PBEsol ΔSCF on HSE06 geometries gives an N atom (bonded to 2 Si at 1.73 Å and 1 Ga at 1.91 Å; 3.7 Å from the defect's centre; 1.2 Å into the amorphous Si3N4 from the interface at the metal face (0001) of Al0.25Ga0.75N) at interstitial H (charge -1; 0.9 Å into the amorphous Si3N4 from the interface at the metal face (0001) of Al0.25Ga0.75N) in a stack of Al0.25Ga0.75N capped with Si3N4 on its polar surfaces (remark: atoms' shifts narrowly missed their lab check; one small model of the interface; a bond of the stack has broken; includes this model's interface dipole) a N 1s CLS vs. the mean BE in the defect-free Al0.25Ga0.75N interior of -0.71 eV, an initial-state N 1s CLS vs. the mean line of the defect-free Al0.25Ga0.75N interior of -1.16 eV and a core-hole screening term in the nitrogen 1s photoemission shift from the mean line inside the Al0.25Ga0.75N before the defect is introduced of 0.45 eV.
PBEsol ΔSCF on r²SCAN geometries gives a pair made of a N atom occupying an O lattice site and a S atom occupying an O lattice site (N_O–S_O) in α-quartz SiO2 (P3221) (charge +1, atom: N with 1 S at 1.74 Å and 2 Si at 1.76 to 1.77 Å, part of the defect) (remark: such values missed their lab check; less sure, as charge may have moved towards the hole) a N 1s binding energy minus that of nitrogen substituting for oxygen in charge state -1 of 5.63 eV.
PBEsol ΔSCF on r²SCAN geometries gives Si on N's site in β-Si3N4 (P63/m) (charge -1, on the N site with 3 Si at 1.73 to 1.74 Å, atom: N with 3 Si at 1.69 to 1.77 Å, 2.8 Å from the defect) (remark: such values missed their lab check) a ΔE_B(N 1s) relative to the same site in the perfect lattice of -1.03 eV and a N 1s core-level shift with respect to the site-averaged pristine bulk value of -0.94 eV.
r²SCAN ΔSCF on r²SCAN+rVV10 geometries predicts that an N atom (bonded to 3 C, and to Si of the surface) of intact adsorbed NMe3 on clean Si(100)-p(2×2) surface with asymmetric dimers (adsorption density 0.85 nm⁻²) (remark: not checked against measurements) has a core-level N 1s binding-energy shift (relative to N bonded to 3 C in gaseous NMe3) of 1.60 eV, an initial-state part of the N 1s shift (relative to N bonded to 3 C in gaseous NMe3) of 4.01 eV and a final-state (screening) part of the N 1s shift (relative to N bonded to 3 C in gaseous NMe3) of -2.41 eV.
RPBE ΔSCF on r²SCAN+rVV10 geometries gives an N atom (bonded to 3 H, and to Al of the surface) of intact adsorbed NH3 on uncovered (111) face of aluminum (adsorption density 0.91 nm⁻²) (remark: not checked against measurements) an E_B(N 1s) + Φ(adsorbate-free surface) − E_B(N 1s of N bonded to 3 H in gas-phase NH3) of -0.85 eV.
HSE06 ΔSCF on r²SCAN+rVV10 geometries predicts that an N atom (in C8H25N4Zr; bonded to 2 C and Zr; one of 2 alike) of reacted Zr(NMe2)4 (turned into C8H25N4Zr (with H from the slab, on Ga and O)) on amorphous InGaZnO4 with a surface OH density of 6.9 nm⁻² (adsorption density 0.86 nm⁻²) (remark: not checked against measurements; one small patch, and a learned potential made the glass; the surface is metastable, as it has a lower form; other products may be lower) has a N 1s BE shift vs. N bonded to 2 C and Zr in TDMAZ vapor of -0.57 eV.
RPBE ΔSCF on r²SCAN+rVV10 geometries predicts that an N atom (bonded to 2 H, and to Al and Ni of the surface) of intact adsorbed NH2 on NiAl(110) (clean surface) (adsorption density 1.08 nm⁻²) (remark: not checked against measurements) has an E_B(N 1s) + Φ(adsorbate-free surface) − E_B(N 1s of N bonded to 3 H in gas-phase NH3) of -2.87 eV.
PBEsol ΔSCF on HSE06 geometries gives an N atom (bonded to 1 H at 1.02 Å and 2 Si at 1.74 to 1.75 Å; 4.6 Å into the amorphous Si2N2O from the interface) in a stack of Si2N2O on (001)-oriented Si (remark: atoms' shifts narrowly missed their lab check; one small model of the interface) a N 1s BE shift (reference: mean peak position inside the amorphous Si2N2O film) of 0.56 eV, an initial-state N 1s core-level shift with respect to the average line position inside the a-Si2N2O of 0.26 eV and a final-state (relaxation) component of the N 1s chemical shift referenced to the mean peak position inside the amorphous Si2N2O of 0.30 eV.
r²SCAN ΔSCF on HSE06 geometries predicts that an N atom (bonded to 3 Si at 1.71 to 1.78 Å; 3.4 Å from the defect's centre; 3.7 Å into the amorphous Si3N4 from the interface) at an N vacancy (charge -3; 5.8 Å into the amorphous Si3N4 from the interface) in a stack of SiO2 film on Si3N4 (remark: atoms' shifts narrowly missed their lab check; one small model of the interface; atoms move off their sites; not converged with the cell's size) has a N 1s chemical shift relative to the same atom in the absence of the defect of -1.63 eV.
PBEsol ΔSCF on r²SCAN geometries gives a Mg atom occupying an Al lattice site (Mg_Al) in wurtzite AlN (P63mc) (charge -1, atom: N with 3 Al at 1.84 to 1.85 Å and 1 Mg at 2.02 Å, 2.0 Å from the defect) (remark: such values missed their lab check) a N 1s BE shift vs. pristine crystal of -1.14 eV.
PBEsol ΔSCF on HSE06 geometries predicts that an N atom (bonded to 3 Si at 1.76 to 1.80 Å; 0.4 Å into the Si from the interface) in a stack of Si3N4 on (001)-oriented Si (remark: atoms' shifts narrowly missed their lab check; one small model of the interface; includes this model's interface dipole) has a N 1s BE shift (reference: mean peak position inside the amorphous Si3N4 film) of -0.31 eV, an initial-state N 1s core-level shift with respect to the average line position inside the a-Si3N4 of 0.31 eV and a final-state (relaxation) component of the N 1s chemical shift referenced to the mean peak position inside the amorphous Si3N4 of -0.62 eV.
PBEsol ΔSCF on r²SCAN geometries predicts that a pair made of a Sn atom occupying a Ga lattice site and the H interstitial (Sn_Ga–H_i) in hexagonal GaN (charge 0, atom: N with 4 Ga at 1.92 to 1.97 Å, 2.3 Å from the defect) (remark: such values missed their lab check) has a N 1s BE shift vs. pristine crystal of -0.25 eV.
r²SCAN ΔSCF on r²SCAN+rVV10 geometries gives an N atom (in C4H12N2Sn; bonded to 2 C and Sn) of reacted Sn(NMe2)4 (split into C4H12N2Sn (on W) and 2 × C2H6N (on W)) on uncovered (110) face of tungsten (adsorption density 0.88 nm⁻²) (remark: not checked against measurements; other products may be lower; the hole is probably overscreened in this small cell; a charge-transfer final state, so the main line may lie higher) a N 1s BE shift vs. N bonded to 2 C and Sn in Sn(NMe2)4(g) (WF of adsorbate-free surface added) of -0.56 eV and a final-state (screening) part of the N 1s shift (relative to N bonded to 2 C and Sn in gaseous Sn(NMe2)4, after adding the adsorbate-free surface's work function) of -2.12 eV.
PBEsol ΔSCF on r²SCAN+rVV10 geometries predicts that an N atom (bonded to 2 H and C, and to Mo of the surface) of intact adsorbed aniline on uncovered (110) face of molybdenum (adsorption density 0.89 nm⁻²) (remark: not checked against measurements) has a core-level N 1s binding-energy shift (relative to N bonded to 2 H and C in gaseous aniline, after adding the adsorbate-free surface's work function) of -0.05 eV.
PBEsol ΔSCF on r²SCAN+rVV10 geometries predicts that an N atom (in C2H6N; bonded to 2 C, and to 2 Cu of the surface) of the adsorbed product of the step Ti(NMe2)4 → Ti(NMe2)3* + NMe2* on uncovered (111) face of copper (adsorption density 1.14 nm⁻²) (remark: not checked against measurements; the product may have lower forms) has a N 1s binding energy shift with respect to N bound to 2 C and one Ti in gas-phase TDMAT (work function of the adsorbate-free surface added) of -0.12 eV.
PBEsol ΔSCF on r²SCAN+rVV10 geometries predicts that an N atom (bonded to 2 C and Al, and to Ru of the surface; one of 3 alike) of intact adsorbed Al(NMe2)3 on uncovered (0001) face of ruthenium (adsorption density 0.99 nm⁻²) (remark: not checked against measurements) has a core-level N 1s binding-energy shift (relative to N bonded to 2 C and Al in gaseous Al(NMe2)3, after adding the adsorbate-free surface's work function) of 0.42 eV.